Computed values

DFT (r2SCAN) gives TaFe3 (space group Fm-3m) a volume of 13.1 Å³ per atom. DFT-PBE predicts that the (11-20) surface of Cd3S2Te (space group P-3m1) (8.0 Å film) has an ionization potential of 5.07 eV. PBE+D3(BJ) predicts that a two-dimensional crystal of TiSeTe (space group P3m1) (3 layers) has a density of states within about 0.2 eV of the Fermi level of 0.421 states/eV per atom. RPBE gives Sn2CGe (space group R3m) a density of states within about 0.2 eV of the Fermi level of 0.185 states/eV per atom and a mean Fermi velocity of 4.446 10⁵ m/s. PBE+D3 predicts that a neutral lithium interstitial defect in Si2N2O (space group Cmc2_1) (30-atom cell, from the pure elements) (remark: doubtful: it includes the strain energy of another functional's geometry) has a defect formation energy of 1.91 eV. DFT (r2SCAN) predicts that the SrCu4As2 (10-10) surface (space group R-3m) (3.6 Å film) (remark: doubtful: it includes the strain energy of another functional's geometry) has a surface energy of 1.05 J/m². DFT-PBE predicts that Sr2TeSe (space group P4/mmm) has a calculated band gap of 1.83 eV. DFT-PBEsol predicts that a (001) thin film of SrSi2 (about 8 Å thick, with Pb for the outermost Si) has a calculated band gap of 0.00 eV. DFT-PBEsol predicts that the TaTiRu2 (110) surface (space group P4/mmm) (6.5 Å film) has a surface energy of 2.60 J/m². SCAN predicts that a two-dimensional crystal of WS3 (space group P4/ncc) (1 layer) has a calculated band gap of 1.28 eV. r2SCAN+D3(BJ) predicts that a neutral missing antimony atom (site 2 of 2) in Bi2Sb2Se3Te3 (space group Cm) (30-atom cell, from the pure elements) has a defect formation energy of 2.32 eV. DFT-PBEsol gives the ordered Hf0.4Zr0.6N (010) surface (space group Immm) (4.5 Å film) a mean distance to the nearest neighbour of 2.201 Å, a distance between the film's outermost nuclei of 2.496 Å and a shortest distance between two atoms of 2.145 Å.